First-principles data

compound; method; result
Si⁰–Si²⁺–O pathway for silicon migration (entry 46, Si–Si distance of 2.34 Å and Si–O–Si angle of 150°) in model B of the interface between (001) silicon and SiO2 at +1.4% strain; r2SCAN (VASP, relaxed, arrangements: 3); formation energy with the atom's chemical potential taken in crystalline Si 4.43 eV
atom of arsenic moving across linkage 21 (Si²⁺-O-Si⁴⁺, bond angle of 150 degrees) at the -1.2%-strained model B interface between Si(001) and SiO2; HSE06; "formation energy with the atom's chemical potential taken in crystalline Si 3.82 eV; final-state energy relative to the initial state of the hop 0.340 eV; E_mig 0.46 eV"
Ge jump along the O-Si⁴⁺-O unit around site 16 (Si-O-Si bond angles of 129° and 152°) in model D of the Si(110)-SiO2 interface; r2SCAN (VASP, relaxed, arrangements: 3); formation energy with the atom's chemical potential taken in crystalline Si 3.57 eV